We ran r2SCAN+rVV10 on phosphorus pentafluoride (I4/m, no. 87) and found that its elastic constant (C11) is 20.1 GPa, its elastic constant (C12) is 12.4 GPa, its elastic constant (C13) is 11.2 GPa, its elastic constant (C33) is 221 GPa, its elastic constant (C44) is 20.7 GPa and its elastic constant (C66) is 16.2 GPa. When C26H28CoN6O8 (P-1) is calculated with r2SCAN+rVV10, the electron effective mass is 14.00 electron masses.